[GGA-PBEsol] BaMg₂ (P6₃/mmc, #194), neutral vacancy on the magnesium sublattice (VMg) (6-fold site), 36-atom host supercell, Ba-rich regime: formation enthalpy = 0.84 eV
[HSE12s] Cs₂AgVS₄ (Fddd, #70), tin substitutional on vanadium (Sn_{V}), 16.7% Sn substitution: net spin magnetic moment per cell = 1 μ_B, maximum spin magnetic moment on a single atom = 0.115 μ_B
[HSE06] In₂S₃ (R-3c, #167), nickel substitutional on indium (NiIn), site fraction 1/12 (remark: doubtful: it includes the strain energy of another functional's geometry): substitutional energy = 1.55 eV
[r²SCAN] Mg₃Ge₂ (P4/mbm, #127): atomic volume = 19.8 Å³/atom